amorphous oxide with a metal composition of In:Ga:Zn = 1:1:2, H atom (neighbours Zn at 1.73 Å (which has 3 O), Zn at 1.96 Å (4 O); nearest O at 2.28 and 2.52 Å) at interstitial H (charge 0; as H on metal; nearest metals Zn at 1.7 Å, Zn at 2.0 Å, Ga at 2.6 Å, Ga at 3.3 Å and In at 3.3 Å) / r2SCAN (remark: a learned potential made the glass; the structure isn't a minimum in HSE06; this form is never the stable one in HSE06) / l = 0 component of the spin population in the atom's PAW augmentation sphere 0.195 electrons
the reaction TiBr4* + SiI3* → TiBr3* + SiBrI3* on Si-terminated TiSi(210) (axes b < c < a) / harmonic transition-state theory on RPBE//rev-vdW-DF2 (remark: an adsorbate has partly split; close to its periodic image, so may depend on the cell's size; a lower path, on which other bonds change too, may exist; a much lower path may exist; no saddle was found on the path) / 200 °C forward rate constant per site at unit coverages, log10(k/s⁻¹) -4.8 / 300 °C forward rate constant per site at unit coverages, log10(k/s⁻¹) -1.6 / 400 °C forward rate constant per site at unit coverages, log10(k/s⁻¹) 0.7 / 300 °C reverse rate constant per site at unit coverages, log10(k/s⁻¹) -2.0
amorphous oxide with a metal composition of In:Ga:Zn = 2:1:3, O atom (bonded to 2 In and 2 Zn; 3.24 Å from the defect) at an O vacancy (charge +2; the missing O was bonded to 2 In and 2 Zn; nearest metals Zn at 2.5 Å, Zn at 2.5 Å, In at 2.5 Å, In at 3.0 Å and Zn at 3.1 Å) / r2SCAN (remark: not checked against measurements; a learned potential made the glass; without the cell's charged background, about 0.2 eV higher per unit of positive charge; with the core hole its sign may differ) / initial-state O 1s core-level shift (CLS) from the mean O binding energy in the defect-free film 0.27 eV / initial-state oxygen 1s core-electron binding energy minus that of the same atom without the defect 0.19 eV
β-Si3N4 in P63/m, interstitial Fe, charge 0, spin 1, about S6 symmetry, nucleus: N with 3 Si at 1.74 to 1.75 Å, 2.48 Å from the atom with the most spin, mean of 6 alike / r2SCAN on HSE06 geometries / e²Qq/h (¹⁴N) -1.66 MHz / integrated spin magnetization in the atom's Voronoi volume 0.007 electrons
adsorbate-free W (110) facet, C atom (bonded to 2 N, and to 3 W of the surface) of intact adsorbed 1,3-dimethylimidazol-2-ylidene, at a coverage of 0.88/nm² / r2SCAN ΔSCF on r2SCAN+rVV10 geometries (remark: its lab check passed, but had no case like this) / C 1s core-electron binding energy (CEBE) from E_F on a scale anchored to one measured line 284.91 eV
elemental silicon (Si), Sc_Si center, charge 0, spin 1/2, about Cs symmetry, nucleus: Si with 4 Si at 2.35 to 2.36 Å, 7.17 Å from the atom with the most spin, mean of 2 alike / DD-PBE0 on HSE06 geometries (remark: sensitive to the k-mesh; the isotropic part lacks core polarization) / Fermi-contact hyperfine coupling a for silicon-29 -2.89 MHz / anisotropic ²⁹Si hyperfine constant b (A∥ = a + 2b) -1.29 MHz
α-Al2O3 in R-3c, F on O's site next to interstitial H, charge +1, spin 1/2, about C1 symmetry, nucleus: O with 4 Al at 1.87 to 1.97 Å and 1 H at 2.06 Å, 2.06 Å from the atom with the most spin / r2SCAN on HSE06 geometries (remark: this charge is never the stable one) / e²qQ/h for ¹⁷O 2.13 MHz / integrated spin magnetization in the atom's Voronoi volume 0.048 electrons
wurtzite AlN doped with 8.33% Gd on the cation sites, single-domain (0001) epitaxial film, 0% biaxial strain, alloy modeled by one Al44Gd4N48 SQS / r2SCAN (remark: the same calculation in r2SCAN+rVV10 missed its lab check) / piezoelectric charge constant d33,f of a clamped film, perpendicular to the film plane 4.69 pm/V